Y2Pt4ZnGe3 (P-4m2, tetragonal) by r²SCAN => volume 18.3 Å³ per atom
AgNTe2 (Cmmm, orthorhombic) by r²SCAN+rVV10 => interband ε2 (0.5 eV) 56, interband ε2 (0.75 eV) 14, interband ε2 (1 eV) 6.4, interband ε2 (1.25 eV) 14, interband ε2 (1.5 eV) 11, interband ε2 (2 eV) 3.1
CaUP2 (R-3m, rhombohedral) by HSE => calculated band gap 0.23 eV
Tl2MnPa2S6 (C2/m, monoclinic) by r²SCAN+rVV10 => electron mass (along b) 2.8 m_e, electron mass (at 17° from the normal to the bc plane) 3.3 m_e, electron mass (at 17° from c) 6.4 m_e
Ba2V3HP6O22 (P-1, triclinic) by r²SCAN+U => bulk modulus 77 GPa
LaMg4Ag2 (P4_2/mnm, tetragonal) by r²SCAN => permittivity at 633 nm (ε1) -16, permittivity at 633 nm (ε2) 21
Ti5RhPt2 (P-4m2, tetragonal) by r²SCAN => unscreened plasma energy of free electrons 3.46 eV, least unscreened plasma energy over polarisations 2.69 eV, lowest plasmon 12.57 eV, sunlight absorbed by an opaque piece 40 %, daylight through a 10 nm film 21 %, width of hyperbolic range 0.00 eV
HfPdSn (P6_3mc, hexagonal) by r²SCAN => states at the Fermi level per eV per atom of its element (Hf 5d) 0.34, states at the Fermi level per eV per atom of its element (Pd 4d) 0.11, states at the Fermi level per eV per atom of its element (Sn 5s) 0.003, states at the Fermi level per eV per atom of its element (Sn 5p) 0.091
ScMnPdPt (F-43m) by r²SCAN => states at Fermi level with spin-orbit coupling 0.48 per eV per atom
Y12Fe6Sb (Im-3, cubic) by r²SCAN => site moments (Y) -0.14 μB, site moments (Fe) 2.22 μB
MgNiFe4O8 (R3m, rhombohedral) by r²SCAN+U => energy of formation -1.82 eV per atom
ScNbAl2 (P4/mmm, tetragonal) by r²SCAN => reflectance (450 nm) 47 %, reflectance (550 nm) 48 %, reflectance (633 nm) 52 %, reflectance (650 nm) 52 %